Simulation summary

We ran PBEsol on the (100) surface of ZrTiO4 [Pmn21] (5.8 Å film) and found that its electron affinity is 3.4 eV. We ran mBJ on Nb substituting for Hf (site 2 of 2) in Hf2GeSiO8 [I-4] (1 in 4) and found that its net spin moment of the cell is 1 μB and its largest spin moment on one atom is 0.861 μB. We ran PBEsol on the C49 titanium disilicide(001) surface [No. 63] (3.6 Å film) and found that its mean distance to the nearest neighbour is 2.442 Å, its distance between the film's outermost nuclei is 1.975 Å and its shortest distance between two atoms is 2.362 Å. We ran PBEsol on the TiWAsP(010) surface [No. 44] (9.9 Å film) and found that its surface energy is 2.4 J/m². When the Pt2Mo-type VNi2(001) surface [No. 71] (15.0 Å film) is calculated with PBE, the work function is 4.5 eV. When the (11-20) surface of MgZnSSe [P3m1] (6.1 Å film) is calculated with LDA, the ionization potential is 6.1 eV. When P at the Se position (site 1 of 4) in SiSSe [No. 1] (25% P) is calculated with PBEsol, the net spin moment of the cell is 1 μB and the largest spin moment on one atom is 0.292 μB. We ran PBE+D3(BJ) on InGaSe2 [P63mc] and found that its hole mass (harmonic mean over directions) is 0.135 m_e. When a 2D slab of 2H-tin(IV) sulfide [No. 164] (2 layers) is calculated with PBE+D3(BJ), the hole mass (harmonic mean over directions) is 0.451 m_e. When the γ-Nb4N3(100) surface (4.4 Å film) is calculated with PET-OMAD-S (machine-learned potential), the surface energy is 1.5 J/m². We ran PBE0@PBE on the wurtzite Si0.5Ge0.5(10-10) surface (10.3 Å film, hydrogen-capped) and found that its calculated band gap is 2.1 eV. As measured, Si0.5Ge0.5 (alloy, amorphous) has an optical gap of 1.43 eV (film, hydrogenated a-Si,Ge:H, about 50 at.% Ge, magnetron sputtered, Tauc plot). When B at the C position (site 2 of 6) in carborundum (SiC) [No. 6] (1 in 12) is calculated with PBEsol, the density of states within about 0.4 eV of the Fermi level is 0.053 states/eV per atom. When the TiWRu2(110) surface [No. 123] (12.5 Å film) is calculated with PBEsol, the work function is 4.6 eV. When Fe substituting for Ru in a sheet of RuOCl2 (under -1% of biaxial strain in its plane, 25% Fe) is calculated with PBE (remark: doubtful), the density of states within about 0.4 eV of the Fermi level is 0.369 states/eV per atom and the spin polarisation near the Fermi level is -30.97 %. We ran revPBE on a (001)-oriented surface of cadmium monoantimonide (CdSb) [No. 61] (8.5 Å film) (remark: doubtful: it includes the strain energy of another functional's geometry) and found that its surface energy is 0.2 J/m². We ran PET-OMAD-S+D3(BJ) (machine-learned potential) on B4AsN3 [No. 215] and found that its bulk modulus is 272 GPa.